DFT results

Q: What does r²SCAN give for an O atom (bonded to 3 In and 1 Zn; 3.66 Å from the defect) at an O vacancy holding two H (charge +2; as one H on metal and a hydroxyl; the missing O was bonded to 1 In, 1 Ga and 1 Zn; nearest metals Ga at 1.8 Å, In at 2.1 Å, Zn at 2.6 Å, Ga at 3.1 Å and Zn at 3.8 Å) in a-InGaZnO₄ at a low density of 4.75 g/cm³ (remark: such values missed their lab check; a learned potential made the glass; the sign means little, as η is near 1)?
A: The C_Q(¹⁷O) is 2.72 MHz and the quadrupolar asymmetry is 0.98.